Calculated properties

formula; space group; case; observed; theory; remark; result
tetragonal ordered Ge0.5Si2.5N4; I-4, no. 82; neutral O interstitial, 28 atoms per supercell, pure elements as reference; -; LAK; doubtful: it includes the strain energy of another functional's geometry; formation energy 1.59 eV
Al5InP4As2; Cm; -; -; GFN1-xTB (tight binding); -; compression modulus 65 GPa
rhombohedral GaInPAs; R3m, no. 160; -; -; HSE06; -; calculated direct gap E_g,dir 0.867 eV
rhombohedral ordered MgS0.5Se0.5; R3m, no. 160; neutral missing Mg atom (next to 1 S and 3 Se), supercell size: 32 atoms; -; revPBE; -; "net μ_spin per cell 2 Bohr magnetons; largest single-site spin moment (m_max) 0.266 Bohr magnetons"
tetragonal Si2CGe; P-4m2, no. 115; (100) surface plane, film thickness 12.2 Å; -; SCAN; -; calculated E_g 0.00 eV
hexagonal Cu3Ge; P-6m2, no. 187; In replacing Ge, 1-in-9 replacement; -; PBEsol; -; "unit cell dimension a 2.707 Å; c 8.216 Å; average bond length at the dopant site (12 nearest neighbors) 2.718 Å; relative change in volume per atom 1.484 %"
rhombohedral VScNO; R3m, no. 160; -; -; PET-OMAD-S (machine-learned potential); -; average volume per atom 9.7 Å^3/atom
trigonal AlGa5N5P; P3m1, no. 156; O replacing N (site 1 of 5), O doping level: 20%; -; PBE; -; N(E) within ~0.4 eV of E_F 0.137 states/eV per atom
monoclinic Pd2Co2V3TiSi4; Pm, no. 6; -; -; SevenNet-l3i5 (machine-learned potential); -; "v_t (polycrystal) 3.043 km s⁻¹; θ_D from the mean sound velocity 430.3 K"
monoclinic Nb2YLaO8; C2, no. 5; Re replacing Nb (site 2 of 2), 1-in-4 replacement; -; r²SCAN; doubtful: it includes the strain energy of another functional's geometry; substitution energy E_sub 5.05 eV
tetragonal SnNiTi; I-4m2, no. 119; Nb replacing Ti, 12.5% Nb doping, +0.75% biaxial strain in the (001) plane; -; PBE; -; "calculated maximum bandgap in the neighbourhood of the Fermi energy 0.468 eV; calculated ε(lowest unoccupied) − ε(highest occupied) 0.000 eV"
MoS2; -; neutral Mo-on-S antisite in a sheet, 36-atom cell; -; r²SCAN; doubtful; ionization potential 5.03 eV
tetragonal Ti2EuBaO6; I-42m, no. 121; -; -; HSE06; -; largest single-site spin moment (m_max) 6.736 Bohr magnetons
trigonal Al3CuPt; P3m1, no. 156; (11-20) surface plane, film thickness 6.3 Å; -; PBEsol; -; E_surf 1.39 J/m2
TaNbC2; P-6m2; -; -; r²SCAN; -; "N(E) within ~0.2 eV of E_F 0.767 states/eV per atom; Fermi velocity averaged over the Fermi surface 3.729 10⁵ m/s"
Ni2SiGe; Pmc21; -; -; PBE; -; "calculated density 6.974 g/cm3; mean nearest-neighbour (NN) spacing 2.319 Å; unit cell dimension a 3.405 Å; unit cell dimension b 5.755 Å; c 5.300 Å; average nearest-neighbor distance around Ge (CN = 6) 2.406 Å"
rhombohedral Cu3InO2; R-3m, no. 166; -; -; PBEsol; -; formation enthalpy -0.42 eV atom⁻¹
Tl2SnCl6; Fm-3m; (111) surface, 17.8 Å film; -; LDA; -; electron affinity χ 5.47 eV
orthorhombic HfO2; Pca2_1, no. 29; neutral missing O atom (4-fold site), supercell size: 24 atoms; undoped HfO2 (phase not stated): band gap 5.8 eV (approximate); PBEsol; -; "calculated maximum bandgap in the neighbourhood of the Fermi energy 2.313 eV; calculated ε(lowest unoccupied) − ε(highest occupied) 1.344 eV"
L10 PtFe; P4/mmm, no. 123; (101) surface plane, film thickness 17.5 Å; -; PBEsol; -; "mean nearest-neighbour (NN) spacing 2.631 Å; distance between the top and bottom atomic planes of the slab 15.20 Å; shortest nearest-neighbor distance 2.607 Å"
GeBi2Se2Te2; R3m; sheet, 1 layer; -; LDA; -; cleavage energy E_cl 0.31 J/m2
Nb2PdS6; -; neutral missing S atom (site 2 of 3) in a sheet, supercell size: 27 atoms; -; r²SCAN; doubtful: the average over energy may be far from the value at the Fermi level itself, and can even change the other way; N(E) within ~0.4 eV of E_F 0.200 states/eV per atom
rhombohedral InAlGaScO6; R3, no. 146; Mg replacing Sc, 1-in-4 replacement; -; r²SCAN; -; "unit cell dimension a 5.149 Å; c 13.54 Å; average bond length at the dopant site (6 nearest neighbors) 2.116 Å; relative change in volume per atom -0.401 %"
monoclinic Al3Ni; C2/m, no. 12; (010) surface plane, film thickness 8.3 Å; -; PBE; -; N(E) within ~0.2 eV of E_F 0.408 states/eV per atom